DFT results

Calculations on tetragonal ErCo2Zn2C (space group P4/mmm) with r2SCAN (remark: 4f moments left out) yield a net moment of 0.00 μB/atom.